DFT results

F at the Σ9 symmetric tilt GB in fcc Cu with boundary plane (221) and tilt axis [1-10] (1.3 solute atoms/nm²) was studied in RPBE (remark: the same calculation in r2SCAN missed its lab check), where its segregation energy from its most stable site in bulk Cu (negative if bound) (most stable site) equals -0.62 eV.